{"compound": "amorphous InGaZnO4 of low density (5.24 g/cm³)", "system": "O atom (bonded to 2 In and 1 Ga; to 3 In and 1 Ga without the defect; 1.62 Å from the defect) at an O vacancy holding two H (charge +2; as one H on metal and a hydroxyl; the missing O was bonded to 2 Ga and 1 Zn; nearest metals Ga at 1.9 Å, Ga at 1.9 Å, Zn at 2.6 Å, In at 3.6 Å and Ga at 3.8 Å)", "method": "HSE06 on r2SCAN geometries", "remark": "such values missed their lab check; a learned potential made the glass", "¹⁷O QCC (C_Q) [MHz]": -2.27}
{"compound": "adsorbed B atom on CoSi(100) with mixed Co–Si termination", "method": "rev-vdW-DF2", "remark": "this method missed its lab check", "energy of formation from BH₃(g) and H₂(g) [eV]": 0.07}
{"compound": "polar Pca2₁ ZrO₂ containing Dy on 6.25% of cation sites together with compensating O-site vacancies on 1.56% of O sites", "system": "σ = 0, Zr₃₀Dy₂O₆₃ SQS (one configuration), monodomain, direction 1 = longest axis, direction 3 = +P defined from the fluorite structure", "method": "r2SCAN+rVV10", "clamped-ion e33 [C m⁻²]": 0.61, "internal-relaxation part of the piezoelectric stress coefficient e33 [C m⁻²]": -2.16, "elastic constant C33 without internal-strain relaxation [GPa]": 415}
{"compound": "aqueous conversion of [Ta(C3H2O4)(OH)3(H2O)] (distorted octahedral, singlet, ligand bound by 2 carboxyl O) to [Ta(C3H3O4)(OH)4(H2O)] (octahedral, singlet, ligand bound by 1 carboxyl O, protonated at carboxyl O)", "system": "balanced by liquid water; ligand, in any protonation state: malonate", "method": "r2SCAN-D4/SMD//B3LYP-D4 with no outer waters", "remark": "not checked against measurements", "change in standard Gibbs free energy at 25 °C [kJ/mol]": 8.4}